Compound & Space group & System & Method & Seebeck coefficient with 10¹⁹ electrons per cm³ at 600 K from the bands alone [μV/K] & Seebeck coefficient with 10¹⁹ holes per cm³ at 600 K from the bands alone [μV/K] \\
\hline
orthorhombic Na$_2$CuSb & Cmcm, No. 63 & temperature: 600, doping: 19 & a constant relaxation time in r²SCAN & -329 & 414 \\
rhombohedral K$_3$Au$_3$Sb$_2$ & R-3m, No. 166 & temperature: 600, doping: 19 & a constant relaxation time in r²SCAN with spin-orbit coupling & -290 & 352 \\
orthorhombic K$_2$AuSb & Cmcm, No. 63 & temperature: 600, doping: 19 & a constant relaxation time in PBEsol & -283 & 520 \\
orthorhombic Rb$_2$AuBi & Cmcm, No. 63 & temperature: 600, doping: 19 & a constant relaxation time in r²SCAN & -310 & 539 \\